Simulation summary

RPBE on r2SCAN geometries gives Mo dissolved in cubic AlNi (space group Pm-3m, cubic) (chemical potentials bounded by the elemental phases or spontaneous vacancy formation, competing compounds not considered) (remark: the same calculation in r2SCAN missed its lab check; this route is in doubt) an equilibrium Ea for Ni-vacancy-assisted diffusion from the ground-state site, Ni-rich of 4.22 eV and an Al-rich equilibrium activation enthalpy of diffusion via V_Ni, with its most stable site as the zero of energy of 2.32 eV.